{"compound": "orthorhombic CuPd₃O₄", "space_group": "Pmna, orthorhombic", "system": "temperature: 300", "method": "Boltzmann equation in PET-MAD, on a structure that the potential relaxed and DFT didn't", "relative weight of the Wigner coherence term in κ_lat at room temperature (BTE with an ML interatomic potential) [%]": 0.92, "four-phonon scattering fraction for heat-carrying phonons at room temperature (BTE, MLIP) [%]": 7.6, "phonon mean free path at 50% cumulative lattice thermal conductivity at room temperature (BTE, machine-learning potential) [nm]": 109.1, "κph(300 K) along a from Boltzmann transport with a machine-learned force field [W/mK]": 38.31, "MLIP-BTE κl ∥ b at room temperature [W/mK]": 31.31, "c-axis lattice thermal conductivity at room temperature from the Boltzmann transport equation with a machine-learned potential [W/mK]": 41.50}
{"compound": "antifluorite lithium telluride(110)", "method": "r²SCAN", "surface energy per unit area [J/m^2]": 0.35}
{"compound": "Gd2NpO6", "space_group": "Immm", "method": "r2SCAN+U", "calculated minimum vertical gap between the valence and conduction bands [eV]": 1.12}
{"compound": "Cu2GaBS4", "space_group": "I-4", "system": "(102) surface", "method": "r²SCAN", "surface energy per unit area [J/m^2]": 0.54}
{"compound": "Sb8Se3", "space_group": "R-3m", "method": "r2SCAN+D4", "net magnetization [Bohr magnetons per atom]": 0.00}
{"compound": "monoclinic FeCoSi₂(011)", "space_group": "P2₁/m, monoclinic", "method": "r²SCAN", "workfunction [eV]": 4.55}
{"compound": "Rb4Pt3S5", "space_group": "Fmmm", "method": "r²SCAN", "net magnetization [Bohr magnetons per atom]": 0.00}
{"compound": "cubic CuCd", "space_group": "Pm-3m, cubic", "method": "r2SCAN+rVV10", "plasma frequency along the a axis [eV]": 9.50, "plasma frequency for light polarized along b [eV]": 9.50, "ωp,c [eV]": 9.50, "maximum plasma frequency over all directions [eV]": 9.50}
{"compound": "rhombohedral KPrS₂(10-14)", "space_group": "R-3m, rhombohedral", "method": "r2SCAN+rVV10", "surface energy per unit area [J/m^2]": 0.52}
{"compound": "monoclinic CAsOF₇", "space_group": "Cm, monoclinic", "method": "rev-vdW-DF2", "cell volume per atom [Å³/atom]": 14.0}
{"compound": "cubic Y₃Ga₃Cr₂O₁₂", "space_group": "Ia-3d, cubic", "system": "temperature: 600", "method": "Boltzmann equation in r2SCAN+U", "average phonon linewidth-to-frequency ratio at 600 K from the Boltzmann transport equation with r2SCAN+U [%]": 2.83}
{"compound": "tetragonal AgCuHgGaS₄", "space_group": "I-4, tetragonal", "method": "r²SCAN", "modulus of elasticity in shear [GPa]": 19, "modulus of elasticity in tension [GPa]": 52}